r2SCAN predicts that the (010) surface of Ti3IrO [Cmcm] has an electron work function of 3.59 eV. Boltzmann equation in r²SCAN predicts that In5As3S3 [Cm, No. 8] (temperature: 300) has an average lattice thermal conductivity at 300 K (r2SCAN) of 6.65 W/(m·K), a r2SCAN BTE phonon thermal conductivity κ_ph in the direction of poorest heat conduction at 300 K of 5.72 W/(m·K), a κ_L,max/κ_L,min at 300 K (r2SCAN, BTE) of 1.27, a mean fractional phonon linewidth at T = 300 K from r²SCAN Boltzmann transport calculations of 1.28 % and a proportion of κ_L due to wave-like phonon tunnelling at 300 K (Boltzmann equation, r2SCAN) of 1.12 %. PBE0 gives PbTaF7 [P21/m, No. 11] an atomic volume of 13.9 Å³ per atom. AMSET without the carriers' screening of phonons (r²SCAN's bands fitted to HSE06's, with spin-orbit coupling) predicts that SiBrCl2 [C2/m, No. 12] has a relative contribution of polar optical phonons to electron scattering in the pure crystal at 600 K of 87 %, a thermoelectric power factor (PF) anisotropy ratio, best/worst axis, with electron doping optimised for the best axis (AMSET, T = 600 K) of 7.1, an n-type PF_max at 600 K (AMSET, best axis) of 1.4 μW/(cm K²), a σ (AMSET, n_e = 10¹⁹ cm⁻³, T = 600 K) of 1 S/cm and a μ_e (n = 10¹⁹ cm⁻³, 600 K, AMSET) of 1 cm2/V·s. HSE06 predicts that BaGa2GeS6 [P1, No. 1] has a magnetic moment per atom of 0.00 μB per atom. r²SCAN+DMFT at 600 K with a fixed double counting, paramagnetic, with an assumed rate for phonons gives tau-boride Co21Al2B6 a ρ(T = 600 K) calculated within DMFT of 71 μΩ·cm. Boltzmann equation in the hybrid HSE06 predicts that Cu2CdSnTe2S2 [C2, No. 5] (temperature: 300) has a mean phonon thermal conductivity at 300 K from Boltzmann transport with the HSE06 hybrid functional of 3.94 W/(m·K), a lowest principal lattice thermal conductivity κ_lat at T = 300 K with the HSE06 hybrid functional of 3.65 W/(m·K), a maximum-to-minimum directional phonon thermal conductivity ratio at 300 K from HSE06 of 1.12, a mode-averaged phonon linewidth normalized by frequency at 300 K with the HSE06 hybrid functional of 2.5 % and an off-diagonal fraction κ_OD/κ_L at 300 K from phonon Boltzmann transport at the HSE06 level of 1.95 %. Boltzmann equation in r²SCAN+U gives ilmenite-type CuVO3 [R-3] a relative contribution of phonon coherences to the lattice thermal conductivity at 300 K (BTE, r2SCAN+U) of 15.24 %, a r2SCAN+U anisotropy ratio (max/min) of the lattice thermal conductivity at 300 K of 1.9, a lattice thermal conductivity κ_l along the lowest-conductivity direction, calculated with r²SCAN+U at 300 K of 2.20 W/(m·K), a mean phonon Γ/ω (r2SCAN+U, 300 K) of 4.7 % and a r2SCAN+U BTE lattice thermal conductivity κ_lat at 300 K, averaged over x, y and z of 3.52 W/(m·K).